TiMoN2 (P63/mmc) by r²SCAN -> mass density 7.27 g cm⁻³, energy above the convex hull of competing phases 125 meV per atom, cohesive energy 6.09 eV per atom, D(E_F) 0.43 per eV per atom
half-Heusler ScAuSn (F-43m) by rev-vdW-DF2 -> mass density 8.87 g cm⁻³, energy above the convex hull of competing phases -100 meV per atom
TiPd2 (I4/mmm) by Meep, on r²SCAN -> wire-grid polarisation extinction ratio for 365 nm light 41.8 dB, wire-grid polarizer transmittance at 365 nm 65 %
Mg3Ni3MnO8 (R-3m) by r²SCAN+U -> ΔH_f -2.1 eV per atom
ZrV3O9 (C2/c) by HSE06, on the structure from r²SCAN+U, of the electrons alone, at long wavelengths -> birefringence 0.059, optical index n 1.983
TlGaCl4 (Pnma) by r²SCAN -> ΔH_f -1.4 eV per atom
Ta2Al4C5 (R-3m) by GGA-PBEsol -> logarithmic average phonon frequency ω_log with spin-orbit coupling 20.6 meV, clean-limit London penetration depth with spin-orbit coupling 90 nm, clean-limit coherence length with SOC 116 nm, relative spread of the superconducting gap Δ_k across the Fermi surface with spin–orbit coupling (SOC) 27 %, λ × mean-squared phonon energy with spin-orbit interaction 825 meV²
chalcopyrite CuBSe2 (I-42d) by r²SCAN -> lattice thermal conductivity κ_a at 300 K from r2SCAN BTE calculations 6.92 W m-1 K-1, lattice contribution to the thermal conductivity along b at 300 K (Boltzmann transport, r2SCAN meta-GGA) 6.92 W m-1 K-1, c-axis lattice thermal conductivity at 300 K from the Boltzmann transport equation with r2SCAN 7.97 W m-1 K-1, phonon mean-free-path at a normalised accumulated thermal conductivity of 0.5 at 300 K (Peierls–Boltzmann equation, r²SCAN) 102.4 nm, isotopically pure average lattice thermal conductivity at 300 K (r2SCAN, BTE) 7.53 W m-1 K-1, proportion of heat-carrying phonon scattering due to four-phonon interactions in an r2SCAN BTE calculation at 300 K 6.0 %
Ti3Sn7O20 (Cmmm) by G0W0 with spin-orbit coupling -> theoretical energy band gap 4.2 eV
Ba2CuO2Cl (R-3m) by HSE06 (remark: without LO-TO splitting) -> highest phonon wavenumber at q = 0 (without LO–TO splitting) 635 cm-1
YInO3 (Ibca), wavelength: 193, thickness: 2000, diameter: 50, bias: 3, gap: HSE06, bands: semilocal by HSE06, with r²SCAN's spin-orbit correction -> theoretical photodiode band gap 3.62 eV
CaYZn4 (Imm2), wavelength: 633, thickness: 10 by r²SCAN, for the best-conducting or the mean polarisation (remark: above a zero of ε1 at 3.09 eV that is too damped to count) -> energy of the lowest-lying plasmon mode for the most conducting or the mean polarization 12.56 eV